Crystal  Case  Method  Remark  Quadrupole coupling constant C_Q of ¹¹⁵In [MHz]
amorphous InGaZnO4 of low density (4.75 g/cm³)  In atom (bonded to 5 O; 2.65 Å from the defect) at interstitial H (charge -1; as a hydroxyl; nearest metals Ga at 2.4 Å, Zn at 2.6 Å, In at 2.6 Å, Ga at 3.0 Å and Ga at 3.1 Å)  LAK on r2SCAN geometries  such values missed their lab check, which had only other elements; a learned potential made the glass; metals trap two of the electrons, and in HSE06 such forms are almost never as stable as charge +1; includes a lasting rearrangement of the glass  216
non-crystalline In–Ga–Zn oxide with [In]:[Ga]:[Zn] = 2:1:1  In atom (bonded to 6 O; 3.98 Å from the defect) at an O vacancy holding one H (charge +1; as H on metal; the missing O was bonded to 2 In and 2 Zn; nearest metals Zn at 2.0 Å, In at 2.2 Å, In at 2.2 Å, Zn at 2.5 Å and Zn at 3.5 Å)  HSE06 on r2SCAN geometries  such values missed their lab check, which had only other elements; a learned potential made the glass  213
amorphous In-Ga-Zn oxide (In:Ga:Zn = 10:1:1)  In atom (bonded to 4 O and 2 H; to 5 O without the defect; 1.88 Å from the defect) at an O vacancy holding two H (charge 0; as two H on metals; the missing O was bonded to 4 In; nearest metals In at 2.1 Å, In at 2.2 Å, In at 2.3 Å, In at 2.3 Å and In at 3.4 Å)  HSE06 on r2SCAN geometries  such values missed their lab check, which had only other elements; a learned potential made the glass  -138
amorphous In-Ga-O with In:Ga = 3:1  In atom (bonded to 5 O and 1 H; to 6 O without the defect; 1.97 Å from the defect) at an O vacancy holding one H (charge -1; as H on metal; the missing O was bonded to 2 In and 2 Ga; nearest metals Ga at 2.0 Å, In at 2.2 Å, In at 2.4 Å, Ga at 2.5 Å and Ga at 3.3 Å)  LAK on r2SCAN geometries  such values missed their lab check, which had only other elements; a learned potential made the glass; it may ionize in a larger cell; metals trap two of the electrons, and in HSE06 such forms are almost never as stable as charge +1; includes a lasting rearrangement of the glass  -157